Computed values

| Formula | Space group | Case | Theory | Remark | Step binding energy (most stable step site vs. most stable terrace site, positive if the step is favored) [eV] | Change in step energy per unit length on moving Ga from the terrace to the step [meV/Å] | log10 enrichment factor of the preferred step site over the preferred terrace site from dilute-limit Boltzmann statistics at 25 °C | log10 enrichment factor of the preferred step site over the preferred terrace site from dilute-limit Boltzmann statistics at 200 °C | log10 enrichment factor of the preferred step site over the preferred terrace site from dilute-limit Boltzmann statistics at 400 °C |
|---|---|---|---|---|---|---|---|---|---|
| Mo | Im-3m | solute Ga on the (110) surface, unreconstructed, with the step along [1-11], on the vicinal (5 4 -1) surface with terraces 11.5 Å wide, one Ga per 8.1 Å of step | r2SCAN+rVV10 on rescaled PBEsol geometries | this method missed its lab check | 0.23 | -28 | 3.9 | 2.5 | 1.7 |